Compound; System; Theory; Remark; EB(O 1s) (adsorbate-free surface E_vac = 0, calibrated to one experimental line) [eV]; Oxygen 1s core-electron binding energy shift (ΔCEBE) from the same level in the substrate [eV]
α-cristobalite SiO2(101) with 4.9 single silanols per nm²; "surface O atom (bonded to Si, and to Mo of the adsorbate; 0.3 Å below the adsorbate-free surface's top heavy atom) beside the adsorbed product of the step O-MoCl4* + AlMe3 → O-MoMeCl3* + AlMe2Cl (earlier: MoCl5 binds at O-H and loses Cl as HCl), coverage 0.61 per nm²"; HSE06 ΔSCF on r2SCAN+rVV10 geometries; "its lab check passed, but had no case like this; the product may have lower forms"; 538.39; 0.44